Simulation summary

[RPBE//r2SCAN+rVV10] GaF3 in the amorphous phase, reaction Ga* + 3 F* + Hhfac(g) → Ga vacancy + GaF2(hfac)(g) + HF(g) at a top Ga atom (originally bonded to 5 F), 1.39 nm² cell (remark: r2SCAN+rVV10 missed its lab check on which materials etch; one site of one small amorphous model): overall reaction energy, normalised to the number of atoms removed = 1.18 eV
[rev-vdW-DF2//r2SCAN+rVV10] Rh(111) (one adatom), reaction Rh* + 2 HCl(g) + 2 PMe3(g) → RhCl2(PMe3)2(g) + H2(g) at the added Rh atom (originally bonded to 3 Rh), 1.55 nm² cell (remark: not checked against measurements; its electronic state is in doubt; r2SCAN+rVV10's magnetism here may be an artefact): overall reaction energy, normalised to the number of atoms removed = -2.97 eV
[ωB97M-V//r2SCAN+rVV10] β-ZrF4(100) surface, reaction Zr* + 4 F* + 3 SiH4(g) → Zr vacancy + ZrH3F(g) + 3 SiH3F(g) at a top Zr atom (originally bonded to 6 F), 1.54 nm² cell (remark: r2SCAN+rVV10 missed its lab check on which materials etch): overall reaction energy, normalised to the number of atoms removed = 6.90 eV
[HSE06-D3(BJ)//r2SCAN+rVV10] F-terminated wurtzite ZnO(10-10) with 11.9 F/nm², reaction Zn* + 2 F* + 2 CF3COOH(g) → Zn vacancy + Zn(CF3COO)2(g) + 2 HF(g) at a top Zn atom (originally bonded to 4 F and 1 O), 1.34 nm² cell (remark: r2SCAN+rVV10 missed its lab check on which materials etch; the surface is metastable, as it has a lower form): overall reaction energy, normalised to the number of atoms removed = 2.11 eV